DFT results

Formula & System & Theory & Remark & Change in the ferromagnetic slab's spin magnetic moment on monolayer formation [μB per molecule] \\
\hline
(111) face of bare nickel & ordered monolayer of the phosphonic acid C8H19O3P (R-PO(OH)2 → RPO3H* + ½ H2, R = octyl), 3.85 molecules per square nanometre, with 1 in the computational cell & rev-vdW-DF2 & not checked against measurements; uncertain by about 0.2 μB & 0.2 \\
(0001) face of bare cobalt & ordered monolayer of the carboxylic acid C12H25NO2 (R-COOH → RCOO* + ½ H2, R = 11-aminoundecyl), 4.76 molecules per square nanometre, with 1 in the computational cell & optB88-vdW on rev-vdW-DF2 geometries & not checked against measurements; uncertain by about 0.2 μB & -0.1 \\